{"formula": "Ag4TiSiTe6", "sg": "Cm, no. 8", "xc": "PBE0", "remark": "doubtful: it includes the strain energy of another functional's geometry", "E_mix (ref. Ag2TiTe3 and Ag2SiTe3, both Cmc21) [meV atom⁻¹]": -2.771}